At the PBEsol level, rhombohedral ordered CoSi0.25Ge0.75 in R3, rhombohedral shows a ΔH_f of -0.40 eV/atom.
According to TPSS, monoclinic PbMnS2 in C2/m, monoclinic (remark: doubtful: it includes the strain energy of another functional's geometry) has a ΔH_f of -0.54 eV/atom.
At the SevenNet-l3i5 (machine-learned potential) level, monoclinic V2PtP2Br2 in C2/m, monoclinic shows a ΔH_f of -0.62 eV/atom.
According to PBEsol+D3(BJ), GeSi2O6 in C2 (remark: doubtful: it includes the strain energy of another functional's geometry) has a ΔH_f of -2.32 eV/atom.
According to r2SCAN, CsCl-type NiSi has a ΔH_f of -0.24 eV/atom. In the lab, NiSi (Pnma) shows a formation enthalpy of -20.6 kcal/mol (298 K).
At the PBEsol level, Sn2CGe in R3m shows a ΔH_f of 0.65 eV/atom.
At the PBEsol level, tetragonal SnCdNa2Te4 in I-42m, tetragonal shows a ΔH_f of -0.49 eV/atom.
According to PBEsol, tetragonal PdAg2GeO4 in I-4m2, tetragonal has a ΔH_f of -0.43 eV/atom.